Calculated properties

When 2H-Ge(11-20) (8.0 Å film, hydrogen-capped) is calculated with LDA (remark: doubtful: it includes the strain energy of another functional's geometry), the surface energy referenced to the bulk and molecular H2 is 0.188 J m-2.
We ran LDA on the (10-10) surface of 2H-SiC [P63mc] (13.3 Å film, hydrogen-capped) (remark: doubtful: it includes the strain energy of another functional's geometry) and found that its surface energy referenced to the bulk and molecular H2 is -0.099 J m-2.
We ran LDA on zincblende SiGe(110) [F-43m, No. 216] (21.8 Å film, hydrogen-capped) (remark: doubtful: it includes the strain energy of another functional's geometry) and found that its surface energy referenced to the bulk and molecular H2 is 0.080 J m-2.
When Si-XII(11-20) (7.0 Å film, hydrogen-capped) is calculated with PET-OMAD-S (machine-learned potential), the surface energy referenced to the bulk and molecular H2 is 0.164 J m-2.